Calculated properties

Q: What does DFT-r2SCAN give for HfCoAs in P4/nmm, tetragonal?
A: The largest local moment is 0.69 μB, the μ_0M_s is 0.00 T, the spin polarization ratio at the Fermi energy (absolute value) is 0.00 % and the ferromagnetic stabilization energy relative to the lowest competing magnetic order is -8 meV per magnetic atom.